Simulation summary

DFT (PBE) gives Fe2IrAl in P4/mmm, tetragonal an average DOS within approximately ±0.2 eV of the Fermi level of 0.813 states/eV per atom, a ⟨vF⟩ of 2.608 10⁵ m/s, a spin polarization around the Fermi energy of 38.66 % and a maximum local spin moment of 2.131 μB.
DFT (PBEsol) predicts that AuCu5I6 in P3m1 (-2% biaxial strain in the (11-20) plane) (remark: doubtful) has an E_strain of 4.565 meV atom⁻¹.
MACE-MPA-0 (machine-learned potential) gives Ba2PbSn3O9 in P4/mmm, tetragonal (+2% uniaxial strain along [100]) an atomic volume of 15 A^3/atom.
DFT (PBE) predicts that Co2Ir in I4/mmm (on the lattice of Co2Cu) (remark: doubtful) has a net spin moment of 0.9 μB/atom.